CF₄ on fluorinated rutile TiO₂(110) (5.2 terminal F and 5.2 bridging F per nm²), coverage 0.87 per nm², intact
functional: r²SCAN+rVV10
remark: the surface is metastable, as it has a lower form
min. nonbonded d(F···Ti), F in adsorbate, Ti in surface: 3.66 Å
maximum adsorption-induced C–F bond length change: -0.003 Å